Simulation summary

At the DFT-PBEsol level, trigonal InGa2AlAs4 (space group #156) shows a frequency of the lowest Γ-point optical mode (negative values denote imaginary frequencies) of 39.21 1/cm, a κ_l,avg (300 K) of 16.15 W/m-K, a κ_ph(300 K) perpendicular to the c axis of 18.52 W/m-K and an average lattice thermal conductivity of the isotopically pure crystal at 300 K of 16.27 W/m-K.
According to DFT-PBEsol, tetragonal Cs2AsCl5 (space group #107) has an elastic stiffness coefficient c33 of 17.76 GPa, an elastic stiffness coefficient c44 of 7.02 GPa, a polycrystalline Poisson's ratio ν (Hill average) of 0.268, a longitudinal wave velocity of the polycrystalline aggregate of 2.394 km s⁻¹, an isotropic aggregate V_S of 1.347 km s⁻¹ and a Debye characteristic temperature from elastic data of 138.2 K.
At the Stillinger-Weber (force field) level, Cd4Zn3Te7 (space group R3m) shows an incompressibility of 48 GPa.
At the hybrid DFT (HSE06) level, TaZn2Si (space group P4/mmm) shows a density of states within about 0.2 eV of the Fermi energy of 0.425 states/eV per atom, an average electron speed at the Fermi level of 6.725 10⁵ m/s, a Voigt–Reuss–Hill shear modulus of 60.93 GPa, an aggregate Young's modulus Y (VRH) of 159.9 GPa, an elastic stiffness coefficient c11 of 229.2 GPa and an elastic stiffness coefficient c12 of 97.11 GPa.